Simulation summary

At the r²SCAN level, AlSc2Si2 (C2/m) shows a plasma frequency of 2.86 eV, a rms Fermi velocity of 4.07 ×10⁵ m/s, a resistivity times mean free path of 25.6 ×10⁻¹⁶ Ω m², a lowest plasma frequency of 2.52 eV, a highest plasma frequency of 3.32 eV and a resistivity times mean free path along best axis of 18.6 ×10⁻¹⁶ Ω m².